Calculated properties

gas-phase EI fragmentation AlH(NH₃) + e⁻ → [Al(NH₃)]⁺ + H + 2e⁻ by PBE0-D3(BJ)//ωB97X-D3(BJ) (remark: not checked against measurements) -> thermochemical threshold energy at 0 K 7.95 eV
amorphous Si2N2O with 1.7 NH2, 3.4 OH and 3.4 NH per nm², recoil ejection of OH from the surface, kick along the outward normal to the group OH as a whole, which has 1 O-Si bond to the surface and whose O lies 1.02 Å below the highest atom, 1.18 nm² cell at 0 K by r2SCAN molecular dynamics (remark: not checked against measurements; a learned potential made the glass) -> outward kinetic energy left to the OH once it has escaped (estimated after a recoil of 7.624 eV) 0.30 eV, outward kinetic energy left to the OH once it has escaped (estimated after a recoil of 8.7 eV) 1.60 eV
2×1-reconstructed Si₀.₅Ge₀.₅(100) surface, one F per dimer atom, etch step (*Si)SiF3 + *Ge-F → *Si + *Ge + SiF4(g) (SiF4 leaving, with a neighbour's F; once the site has reacted with 2 F2), at a site where one Si atom starts bonded to F at 1.56, F at 1.59, F at 1.60, Si at 2.34 Å, 1.22 nm² cell by HSE06-D3(BJ)//r2SCAN+rVV10 with a ωB97M-V cluster correction (remark: r2SCAN+rVV10 missed its lab check on desorption; one random arrangement of the alloy) -> reaction energy (to the separated products) 0.33 eV, desorption energy of the gaseous product 0.36 eV
gaseous CrO2HEt⁻, doublet, rearranged, anion of: ethylhydridodioxochromium by ωB97X-D3(BJ) -> zero-point energy 2.107 eV
La,Ga-codoped m-ZrO₂ (P21/c), 3.12% La and 3.12% Ga per cation site, compensating V_O on 1.56% of O sites, stress-free, one quasi-random Zr30LaGaO63 cell by LDA (remark: not checked against measurements) -> mean optical permittivity 5.26
amorphous InGaZnO4, O atom (bonded to 1 Ga and 3 Zn; 2.39 Å from the defect) at interstitial H (charge +1; as a hydroxyl; nearest metals Zn at 2.3 Å, Zn at 2.3 Å, Zn at 2.5 Å, In at 2.6 Å and Ga at 2.9 Å) by HSE06 on r2SCAN geometries (remark: such values missed their lab check; a learned potential made the glass) -> quadrupole coupling C_Q of ¹⁷O -1.53 MHz
surface reaction CHCCCH_ads → CHCCC_ads + H_ads on single-crystal Mo(321) by RPBE//rev-vdW-DF2 -> activation barrier from the adsorbed reactant 0.87 eV, energy of the transition state relative to the gas-phase reactant -3.62 eV
bare monoclinic HfO2(-111), etch step *Hf + *OH + HF(g) → *Hf-F + H2O(g) (HF turning OH into H2O; once the site has reacted with 1 HF), 1.31 nm² cell by RPBE//r2SCAN+rVV10 (remark: not checked against measurements; no saddle was found; the barrier from the intact adsorbed state is unknown) -> overall barrier (largest rise from any state to a later one, desorption included) 0.20 eV
m-ZrO₂(-111) fluorinated to 18.0 F per nm², reaction Zr* + 4 F* + 3 HCOOH(g) → Zr vacancy + ZrF(HCOO)3(g) + 3 HF(g) at a top Zr atom (originally bonded to already come out onto the surface, 6.4 Å from its site, and has 6 F), in a rebuilt form of the surface, 1.33 nm² cell by RPBE//r2SCAN+rVV10 (remark: r2SCAN+rVV10 missed its lab check on which materials etch; the surface has many rebuilt forms, and lower ones may exist; the surface is metastable, as it has a lower form) -> overall reaction energy per atom removed 2.20 eV
OH-terminated amorphous Al₂O₃ (7.2 OH nm⁻²), reaction O-H* + Mo(PhEt)2 → O-Mo(PhEt)(PhEt·H)* (Mo(PhEt)2 = bis(ethylbenzene)molybdenum) at a full inhibitor layer of aniline (bound by aniline + OH* → C6H6N* + H2O; 4.5 per nm²), less one molecule per cell,, 1.11 nm² cell, gas at 10 Pa by transition-state theory on rev-vdW-DF2//r2SCAN+rVV10 (remark: not checked against measurements; from a constrained structure, not a true saddle; one patch of a glass that a learned potential made; the slab has a lower form; with estimated vibrations) -> log10 of the rate constant of the reaction from the adsorbed state in s⁻¹ (250 °C) -54.5
gas-phase EI fragmentation ReF₄ + e⁻ → [ReF₃]⁺ + F + 2e⁻ by ωB97M-V//ωB97X-D3(BJ) (remark: not checked against measurements) -> thermochemical threshold energy at 0 K 13.58 eV
reaction Mo(N(CH3)2)2* → Mo(CH3NCH2)(N(CH3)2)* + H* on Si-terminated hexagonal MoSi2(10-11) by harmonic transition-state theory on optB88-vdW//rev-vdW-DF2 (remark: the same calculation in rev-vdW-DF2 missed its lab check on barriers; the barrier may be too low, as DFT didn't follow the whole path) -> log10 of the forward rate constant in s⁻¹ (200 °C) 3.9, log10 of the forward rate constant in s⁻¹ (300 °C) 5.5, log10 of the forward rate constant in s⁻¹ (400 °C) 6.7, log10 of the backward rate constant in s⁻¹ (300 °C, per site at unit coverages) 4.6